Calculated properties

Within r2SCAN, Sc6Zr3SO2 in C2/m is found to have a density of states within about 0.4 eV of the Fermi level of 0.863 states/eV per atom.